Crystal  System  Theory  Remark  ⁶⁷Zn C_Q [MHz]
underdense amorphous InGaZnO4 of density 5.53 g/cm³  Zn atom (bonded to 4 O at 1.95 to 1.99 Å), defect-free, melt-quenched sample 8  LAK on r2SCAN geometries  such values missed their lab check; a learned potential made the glass  -14.2